According to r2SCAN+SOC, Ta substituting for Au in β-Ti3Au (space group Pm-3n) (1 in 8) has a density of states within about 0.4 eV of the Fermi level of 1.150 states/eV per atom. According to r2SCAN+SOC, hexagonal ScRuSi has a density of states within about 0.4 eV of the Fermi level of 0.271 states/eV per atom. According to r2SCAN+D3(BJ), a neutral vacant silver site (site 2 of 5) in monoclinic Ag₅Al₇ (space group Pm) (24-atom cell) has a density of states within about 0.4 eV of the Fermi level of 0.311 states/eV per atom. According to PBEsol, Al substituting for Sn in MoSn2 (space group I4/mcm) (1 in 16) has a density of states within about 0.4 eV of the Fermi level of 0.522 states/eV per atom. At the vdW-DF3-opt2 level, monoclinic Hf₄ZrSTe₉ (space group Cm) shows a density of states within about 0.4 eV of the Fermi level of 0.264 states/eV per atom. At the r2SCAN level, Cs substituting for Ba (next to 8 As and 6 Pd) in Ba2Pd3As3 (space group Immm) (1 in 8) shows a density of states within about 0.4 eV of the Fermi level of 0.372 states/eV per atom. At the HSE06 level, Ir substituting for Pt in BaMgPt2Zn (space group I-4m2) (1 in 10) shows a density of states within about 0.4 eV of the Fermi level of 0.288 states/eV per atom. According to HSE06, a neutral gold antisite on the indium site (next to 4 Au, 3 In and 3 Sn) in trigonal PdAu₃In₃Sn₃ (space group P3m1) (30-atom cell) has a density of states within about 0.4 eV of the Fermi level of 0.285 states/eV per atom.